First-principles data

HfTiAu10Zn8 (I4/mmm) | GGA-PBEsol (remark: doubtful: two programs disagree under PBEsol) | magnetization M: 0.06 μB per atom
Fe$_{4}$CoSi (P4/mmm) | HSE06 hybrid DFT | magnetization M: 2.12 μB per atom